First-principles data

| Crystal | Space group | System | Functional | Result | lab value |
|---|---|---|---|---|---|
| cubic InY₂Zn | Fm-3m, No. 225 | - | MACE-MPA-0 (machine-learned potential) | formation energy per atom -0.44 eV/atom | - |
| Ga₆SeTe₅ | - | Sn_Ga (site 2 of 6) in a sheet, 1/18 substitution | DFT (LDA) | computed width of the largest electronic gap close to EF 0.692 eV; computed HOMO-LUMO gap 0.000 eV | - |
| trigonal HNi₂ | P-3m1, No. 164 | - | HSE12s | computed band gap 0.00 eV | - |
| trigonal magnesium orthogermanate | P-3m1, No. 164 | - | DFT-PBEsol | computed band gap 3.44 eV | Mg2GeO4 (spinel, Fd-3m): optical gap = 5.1 eV (film, spectroscopic ellipsometry) |
| tetragonal Al₂CuNiRu₂ | P4mm, No. 99 | neutral Ni_Cu, relative to the pure elements, supercell of 24 atoms | DFT-PBEsol | defect formation energy -0.14 eV | - |
| monoclinic CsF₅Rb₄ (100) | C2/m, No. 12 | 17.4 Å thick layer | DFT-PBEsol | ionization energy 5.16 eV | - |
| hexagonal GaHf₆Sb₂ | P-62m, No. 189 | - | PET-MAD-S 1.6 (machine-learned potential) | elastic stiffness constant C44 63.50 GPa; Poisson's ratio (Voigt–Reuss–Hill average) 0.301; longitudinal sound speed in the polycrystalline material 3.913 km/s; transverse elastic wave velocity in the polycrystal 2.088 km/s; θD^el 251.4 K | - |
| tetragonal FH₅Rb₂Si (100) | I4mm, No. 107 | 11.4 Å thick layer | revTPSS | ionization energy 4.63 eV | - |